First-principles data

| compound | case | theory | remark | result |
|---|---|---|---|---|
| amorphous In-Zn-O with In:Zn = 2:1 | In atom (bonded to 6 O; 3.94 Å from the defect) at an O vacancy (charge +2; the missing O was bonded to 2 In and 1 Zn; nearest metals Zn at 1.5 Å, In at 2.1 Å, Zn at 2.7 Å, In at 2.9 Å and Zn at 3.1 Å) | LAK on r2SCAN geometries | such values missed their lab check, which had only other elements; a learned potential made the glass | ¹¹⁵In nuclear quadrupole coupling constant (C_Q) 335 MHz |
| c-[CH(O)CHCHCHCHCH]* + O* → c-[CCHCH(O)CHCHCH]* + OH* on W(110) | - | r2SCAN+rVV10//rev-vdW-DF2 | not checked against measurements | reaction energy with each species adsorbed separately 0.76 eV |
| the reaction SiF4* → SiF3* + F* on Si-terminated tetragonal WSi2(112) precovered with 9.6 F per nm² | 1.24 nm² cell | harmonic transition-state theory on rev-vdW-DF2 | this method missed its lab check on clean surfaces' barriers; the surface itself rearranges; the layer rearranges into a higher form than its reference, and a lower one may exist; an adsorbed state may be short-lived; may include a further rebuilding of the surface | log10 k_b (s⁻¹ per site, unit coverages) at 300 °C 0.7 |
| reactant complex of the gas-phase ligand exchange Ir(cod)Cp + AlH3 → IrH(cod) + AlH2Cp | singlet; cod: 1,5-cyclooctadiene | PW6B95-D3(BJ)//ωB97X-D3(BJ) | not checked against measurements | enthalpy relative to the separated reactants at 298 K -72.7 kJ/mol |